amorphous indium gallium zinc oxide with an atomic ratio of In:Ga:Zn = 1:3:2, Ga atom (bonded to 4 O; 3.66 Å from the defect) at an O vacancy with one H 3.9 Å away (charge -1; as H on metal; the missing O was bonded to 1 Ga and 3 Zn; the metals nearest to the vacant site are Ga at 1.6 Å, Zn at 1.6 Å, Ga at 2.0 Å, Ga at 3.2 Å and Ga at 3.3 Å)
functional: DFT-r2SCAN
remark: such values missed their lab check; a learned potential made the glass; it may ionize in a larger cell; metals trap two of the electrons, and in HSE06 such forms are almost never as stable as charge +1
nuclear quadrupole coupling constant C_Q of ⁷¹Ga: 14.1 MHz
η_Q: 0.56

amorphous In-Ga oxide (In:Ga = 1:5), Ga atom (bonded to 4 O; 2.67 Å from the defect) at interstitial H (charge -1; as H on metal; nearest metals Ga at 1.5 Å, Ga at 2.6 Å, Ga at 2.7 Å, In at 2.8 Å and Ga at 3.1 Å)
functional: LAK on r²SCAN geometries
remark: such values missed their lab check; a learned potential made the glass; usually not the lowest form at this charge; includes a lasting rearrangement of the glass
nuclear quadrupole coupling constant C_Q of ⁷¹Ga: 19.7 MHz

a-Ga-Zn-O (cation ratio Ga:Zn = 2:1), Ga atom (bonded to 4 O at 1.82 to 1.99 Å), defect-free, quenched sample 4
functional: DFT-r2SCAN
remark: such values missed their lab check; a learned potential made the glass
nuclear quadrupole coupling constant C_Q of ⁷¹Ga: 25.7 MHz
η_Q: 0.61

amorphous In-Ga-Zn oxide (In:Ga:Zn = 3:2:1), Ga atom (neighbours O at 1.88, 1.89, 1.90, 2.04 and 2.09 Å; nearest metal In at 3.13 Å; 2.39 Å from the defect) at interstitial H (charge +1; as a hydroxyl; nearest metals Zn at 2.3 Å, Ga at 2.4 Å, In at 2.6 Å, Ga at 3.0 Å and In at 3.0 Å)
functional: HSE06 on r²SCAN geometries
remark: such values missed their lab check; a learned potential made the glass
nuclear quadrupole coupling constant C_Q of ⁷¹Ga: 18.5 MHz
η_Q: 0.63

a-Ga-Zn-O (cation ratio Ga:Zn = 5:1), Ga atom (neighbours O at 1.81, 1.85, 1.85 and 1.94 Å; nearest metal Ga at 2.83 Å; 2.6 Å from the defect) at interstitial H (charge +1; as a hydroxyl; nearest metals Ga at 2.5 Å, Ga at 2.6 Å, Ga at 3.1 Å, Ga at 3.4 Å and Ga at 3.5 Å)
functional: DFT-r2SCAN
remark: such values missed their lab check; a learned potential made the glass
nuclear quadrupole coupling constant C_Q of ⁷¹Ga: -24.1 MHz
η_Q: 0.64

am-Ga2O3, Ga atom (neighbours O at 1.85, 1.88, 1.96, 2.01 and 2.17 Å; nearest metal Ga at 3.03 Å; 1.77 Å from the defect) at an O vacancy (charge +2; the missing O was bonded to 3 Ga; nearest metals Ga at 1.8 Å, Ga at 2.5 Å, Ga at 2.5 Å, Ga at 2.5 Å and Ga at 3.1 Å)
functional: DFT-r2SCAN
remark: such values missed their lab check; a learned potential made the glass; includes a lasting rearrangement of the glass
nuclear quadrupole coupling constant C_Q of ⁷¹Ga: -17.4 MHz
η_Q: 0.77

a-In-Ga-O (cation ratio In:Ga = 1:2), Ga atom (bonded to 4 O; 2.70 Å from the defect) at interstitial H (charge +1; as a hydroxyl; nearest metals Ga at 2.5 Å, In at 2.6 Å, Ga at 2.7 Å, Ga at 2.8 Å and In at 3.2 Å)
functional: HSE06 on r²SCAN geometries
remark: such values missed their lab check; a learned potential made the glass
nuclear quadrupole coupling constant C_Q of ⁷¹Ga: 13.2 MHz

a-Ga-Zn-O (cation ratio Ga:Zn = 1:1), Ga atom (neighbours O at 1.82, 1.87 and 1.92 Å; H at 1.54 Å; nearest metal Zn at 2.96 Å; 1.54 Å from the defect) at an O vacancy holding one H (charge -1; as H on metal; the missing O was bonded to 2 Ga and 1 Zn; nearest metals Zn at 1.7 Å, Ga at 1.7 Å, Ga at 2.1 Å, Zn at 3.4 Å and Ga at 3.5 Å)
functional: DFT-r2SCAN
remark: such values missed their lab check; a learned potential made the glass; metals trap two of the electrons
nuclear quadrupole coupling constant C_Q of ⁷¹Ga: -30.2 MHz
η_Q: 0.28

amorphous In-Ga-Zn oxide (In:Ga:Zn = 1:4:1), Ga atom (bonded to 4 O; to 5 O without the defect; 2.27 Å from the defect) at an O vacancy (charge 0; the missing O was bonded to 3 Ga; nearest metals Ga at 2.2 Å, Ga at 2.3 Å, Ga at 2.3 Å, Zn at 2.8 Å and Ga at 3.1 Å)
functional: LAK on r²SCAN geometries
remark: such values missed their lab check; a learned potential made the glass; includes a lasting rearrangement of the glass
nuclear quadrupole coupling constant C_Q of ⁷¹Ga: 14.4 MHz

amorphous indium gallium zinc oxide with an atomic ratio of In:Ga:Zn = 2:3:1, Ga atom (bonded to 4 O; 3.97 Å from the defect) at interstitial H (charge -1; as H on metal; nearest metals Zn at 1.6 Å, Zn at 1.8 Å, In at 2.6 Å, Ga at 3.1 Å and Ga at 3.4 Å)
functional: DFT-r2SCAN
remark: such values missed their lab check; a learned potential made the glass; usually not the lowest form at this charge; includes a lasting rearrangement of the glass
nuclear quadrupole coupling constant C_Q of ⁷¹Ga: 13.8 MHz
η_Q: 0.83

amorphous In-Ga-Zn oxide (In:Ga:Zn = 1:2:1), Ga atom (with a share of the trapped electrons; neighbours O at 1.91, 1.92 and 1.95 Å; nearest metal In at 2.67 Å; 1.71 Å from the defect) at an O vacancy with one H 3.5 Å away (charge -1; as H on metal; the missing O was bonded to 1 In and 2 Ga; the metals nearest to the vacant site are In at 1.5 Å, Ga at 1.7 Å, In at 2.6 Å, Ga at 2.9 Å and Ga at 3.2 Å)
functional: DFT-r2SCAN
remark: such values missed their lab check; a learned potential made the glass; metals trap two of the electrons, and in HSE06 such forms are almost never as stable as charge +1; the sign means little, as η is near 1
nuclear quadrupole coupling constant C_Q of ⁷¹Ga: 26.1 MHz
η_Q: 0.82

amorphous In-Ga oxide (In:Ga = 2:1), Ga atom (bonded to 5 O at 1.86 to 2.06 Å), defect-free, quenched sample 5
functional: HSE06 on r²SCAN geometries
remark: such values missed their lab check; a learned potential made the glass
nuclear quadrupole coupling constant C_Q of ⁷¹Ga: 13.2 MHz

non-crystalline InGaZnO4 formed by cooling at 3 kelvin per picosecond, Ga atom (bonded to 4 O; 3.64 Å from the defect) at an O vacancy (charge 0; the missing O was bonded to 1 In, 1 Ga and 1 Zn; nearest metals Ga at 1.6 Å, Zn at 1.6 Å, In at 1.9 Å, Ga at 3.5 Å and Ga at 3.6 Å)
functional: DFT-r2SCAN
remark: such values missed their lab check; a learned potential made the glass
nuclear quadrupole coupling constant C_Q of ⁷¹Ga: 12.5 MHz
η_Q: 0.36

amorphous indium gallium zinc oxide with an atomic ratio of In:Ga:Zn = 2:1:3, Ga atom (bonded to 5 O at 1.87 to 2.09 Å), defect-free, quenched sample 6
functional: HSE06 on r²SCAN geometries
remark: such values missed their lab check; a learned potential made the glass; the sign means little, as η is near 1
nuclear quadrupole coupling constant C_Q of ⁷¹Ga: -8.3 MHz